Computed values

MnPtAgSn [F-43m] by LDA -> formation energy 0.0 eV per atom
Nb3V2CN4 [R-3m] by LDA -> formation energy -1.2 eV per atom
Nb₂SrCa₃O₉ [P3̄m1] by PBEsol -> formation energy -2.9 eV per atom
TaBiC₂ [P3m1] by PET-MAD-S 1.6 (machine-learned potential) -> formation energy 0.6 eV per atom